First-principles data

crystal & symmetry & system & functional & result \\
\hline
LaSb2O4Cl & P4/mmm, no. 123 & - & Hartree-Fock & calculated min. direct gap 8.350 eV \\
InSbSSe2 & P3m1, no. 156 & under +1.5% shear between [11-20] and [1-100] & MVS & calculated min. direct gap 0.964 eV \\
PtZnC4N4 & P4_2/mcm, no. 132 & - & MGGAC & calculated min. direct gap 4.746 eV \\
MgZnS2 & R-3m, no. 166 & - & RS-DDH & calculated min. direct gap 3.801 eV \\
InAl2B2N5 & Imm2, no. 44 & - & HSE06 & calculated min. direct gap 3.522 eV \\
hafnium germanate & I-4m2, no. 119 & - & revTPSS & calculated min. direct gap 3.323 eV \\
CsMgTlF4 & I4mm, no. 107 & - & HSE06 & calculated min. direct gap 5.592 eV; hole effective mass (harmonic mean over directions) 1.240 m0; shear modulus (VRH average) 12.55 GPa; E_VRH 32.95 GPa; elastic stiffness c11 66.86 GPa; elastic stiffness c12 27.55 GPa \\
PGaO2S & P4mm, no. 99 & - & r2SCAN+D3(BJ) & calculated min. direct gap 1.802 eV \\